r2SCAN+rVV10 gives the (01-12) surface of CaAlGeH (space group P3m1) (remark: may be polar) a specific surface energy of 1.05 J/m².
VASP (PBEsol with hybrid band edges) predicts that BP, doped with 10^19.7 cm⁻³ Be, grown at 1100 °C with anion share 0.5 and 10^−1 bar of hydrogen, annealed at 700 °C has a log10 of the p-type carrier density in 1/cm³ of 19.69, an acceptor ionization energy EA of 0.0792 eV, a log10 of the solid solubility limit in atoms/cm³ of 18.90 and a dopant supersaturation of 0.446 eV.